{"formula": "wurtzite AlN", "sg": "P63mc", "case": "C on N's site next to C on N's site, charge +1, spin 1/2, about Cs symmetry, nucleus: N with 4 Al at 1.88 to 1.90 Å, 3.23 Å from the atom with the most spin, mean of 2 alike", "xc": "r2SCAN on HSE06 geometries", "remark": "this charge is never the stable one; in a test radical the isotropic part was over 25% off the all-electron value", "isotropic part of the nitrogen-14 hyperfine tensor [MHz]": 4.63, "nitrogen-14 anisotropic hyperfine parameter (A∥ − a)/2 [MHz]": 1.24}
{"formula": "wurtzite GaN", "sg": "P63mc", "case": "Mn on Ga's site next to interstitial N, charge +1, spin 2, about Cs symmetry, nucleus: N with 1 N at 1.27 Å, 2 Ga at 2.01 Å and 1 Mn at 2.03 Å, part of the defect, 2.03 Å from the atom with the most spin", "xc": "DFT-HSE06", "remark": "a state with opposed spins is lower; not HSE06's ground state", "isotropic part of the nitrogen-14 hyperfine tensor [MHz]": 2.40, "nitrogen-14 anisotropic hyperfine parameter (A∥ − a)/2 [MHz]": 4.43, "e²Qq/h (¹⁴N) [MHz]": -1.58, "electric field gradient asymmetry parameter": 0.29, "spin density integrated over the atom's Voronoi cell [electrons]": 0.184, "spin-up minus spin-down s occupation in the atom's PAW sphere [electrons]": 0.005}
{"formula": "β-trisilicon tetranitride", "case": "Os incorporated on the Si sublattice (OsSi), charge -1, spin 1/2, about Cs symmetry, nucleus: N with 2 Si at 1.67 Å and 1 Os at 1.89 Å, 1.89 Å from the atom with the most spin", "xc": "DFT-HSE06", "isotropic part of the nitrogen-14 hyperfine tensor [MHz]": 7.49, "nitrogen-14 anisotropic hyperfine parameter (A∥ − a)/2 [MHz]": 3.01, "e²Qq/h (¹⁴N) [MHz]": 0.53, "electric field gradient asymmetry parameter": 0.61, "spin density integrated over the atom's Voronoi cell [electrons]": 0.050, "spin-up minus spin-down s occupation in the atom's PAW sphere [electrons]": 0.002}
{"formula": "h-boron nitride", "sg": "P6₃/mmc, No. 194", "case": "C–vacancy complex (CN–VN), at the measured lattice, charge +1, spin 1/2, about Cs symmetry, nucleus: N with 3 B at 1.41 to 1.49 Å, 2.5 Å from the atom with the most spin", "xc": "r2SCAN on HSE06 geometries", "remark": "in a test radical the isotropic part was over 25% off the all-electron value", "isotropic part of the nitrogen-14 hyperfine tensor [MHz]": 3.74, "nitrogen-14 anisotropic hyperfine parameter (A∥ − a)/2 [MHz]": 3.31}